thermal-mode ALD of CoSi$_{2}$, step 1 Co(CO)$_{3}$(NO), step 2 SiH$_{4}$, on the Si-terminated CoSi$_{2}$(111) growth surface, doses: 10 Pa for 2 s then 100 Pa for 10 s, with 5 s purges
functional: a mean-field microkinetic model on r2SCAN+rVV10//rev-vdW-DF2 (worse than guessing on published processes)
remark: this model missed its lab check; the model has no sink for the precursor's carbon, so any that stays limits growth; saturation is unsure, as dense layers rebuild the surface; no growth of CoSi2, with solid Si3N4 favoured; that may be false, as this functional puts deposition too far uphill; not yet steady
net Co growth per cycle (200 °C): 0.00 atoms/nm²
net Si growth per cycle (200 °C): 0.00 atoms/nm²

a regular Si-O bond near the interface of amorphous Hf0.5Zr0.5O2 on amorphous SiO2, 1.5 Å into the amorphous SiO2 from interface 1, total charge 0, reaction: Si-O + H2 → Si-H + H-O
functional: RPBE + transition-state theory with a kT/h prefactor
remark: one path at one site in one model; not checked against measurements
log10 of the zero-point-corrected forward rate per second (at 125 °C): 6.5
log10 of the zero-point-corrected forward rate per second (at 400 °C): 9.4
log10 of the zero-point-corrected reverse rate per second (at 125 °C): 7.7
log10 of the zero-point-corrected reverse rate per second (at 400 °C): 10.1

α-quartz SiO2 (P3221), Zr on Si's site next to interstitial H, net spin 0 μB at charge +1 and 1 μB at charge 0
functional: r²SCAN
remark: one charge is never the lowest (negative U); such values missed their lab check
relaxation energy (charge +1, from the geometry of charge 0): 1.53 eV
Huang Rhys factor (charge +1, from the geometry of charge 0): 50
effective phonon energy (charge +1, along the +1/0 configuration coordinate): 25 meV
relaxation energy (charge 0, from the geometry of charge +1): 1.34 eV
Huang Rhys factor (charge 0, from the geometry of charge +1): 41
effective phonon energy (charge 0, along the +1/0 configuration coordinate): 26 meV

Ti_Ru in the outermost atomic layer of Ru(10-11)
functional: r2SCAN+rVV10 on rescaled rev-vdW-DF2 geometries
remark: the same calculation in rev-vdW-DF2 missed its lab check on pure metals
substitution energy (Ti taken from solid Ti, Ru returned to solid Ru): -1.57 eV
segregation energy (from the like site 4.4 Å deep, negative if this site is favored): -0.41 eV